{"compound": "PbS6Sn2U", "space_group": "R3", "method": "r²SCAN+rVV10", "electrons per atom (filled shells, Pb 6s)": 1.9, "band centre from the valence band top (filled shells, Pb 6s) [eV]": -7.25, "electrons per atom (filled shells, Pb 6p)": 1.5, "electrons per atom (filled shells, U 6d)": 2.8, "electrons per atom (filled shells, U 5f)": 2.7, "band centre from the valence band top (filled shells, U 5f) [eV]": -1.45}
{"compound": "Cu4TaZn5", "space_group": "P4/mmm", "method": "DFT-r2SCAN", "interband ε2 (3 eV)": 11, "interband ε2 (5 eV)": 7.1}
{"compound": "LiNiO4Pa", "space_group": "Imma", "method": "r²SCAN+U", "distance to the next valence band of its spin [eV]": 0.00}
{"compound": "AuNbTaZn", "space_group": "Cmm2", "method": "DFT-r2SCAN", "interband ε2 (0.5 eV)": 64, "interband ε2 (0.75 eV)": 66, "interband ε2 (1 eV)": 54, "interband ε2 (1.25 eV)": 44, "interband ε2 (1.5 eV)": 30, "interband ε2 (2 eV)": 22}
{"compound": "FeSb2O3Br2", "space_group": "P-1", "method": "r²SCAN+U+rVV10", "electrons per atom (filled shells, O 2p)": 5.1, "band centre from the valence band top (filled shells, O 2p) [eV]": -4.23, "electrons per atom (filled shells, Br 4p)": 5.5, "band centre from the valence band top (filled shells, Br 4p) [eV]": -2.24}
{"compound": "FeGaO5Sr2", "space_group": "Cmc2_1", "method": "r²SCAN+U", "bulk over shear modulus": 2.02, "longitudinal sound speed [km/s]": 5.63, "transverse sound speed [km/s]": 3.08, "mean sound speed [km/s]": 3.43, "Debye temperature [K]": 433, "minimum lattice thermal conductivity [W/(m K)]": 1.2}
{"compound": "AlCuVZn", "space_group": "P4mm", "method": "DFT-r2SCAN", "reflectance (450 nm) [%]": 56, "reflectance (550 nm) [%]": 59, "reflectance (633 nm) [%]": 58, "reflectance (650 nm) [%]": 59}
{"compound": "LaPdSi3", "space_group": "P2/m", "method": "DFT-r2SCAN", "quadrupole coupling size (Pd) [MHz]": 77.3, "highest NQR line (Pd) [MHz]": 22.8}
{"compound": "Na2NpSe4Sn", "space_group": "P2/m", "method": "r²SCAN+rVV10", "electron effective mass [electron masses]": 5.50}
{"compound": "Cs2Ca2BiSb", "space_group": "P4mm", "method": "r²SCAN+rVV10", "calculated least direct gap [eV]": 1.94, "calculated band gap with spin-orbit coupling [eV]": 1.49}
{"compound": "B3Cr2", "space_group": "Cmcm", "method": "DFT-r2SCAN", "largest spin moment within a sphere [μB]": 1.69}
{"compound": "BiFe2O6Sn", "space_group": "P1", "method": "r²SCAN+U", "volume [Å³ per atom]": 12.3}